Computed values

Compound; Space group; Functional; Magnetic moment [μB per atom]
V2SiO4; #74; r²SCAN+U; 0.00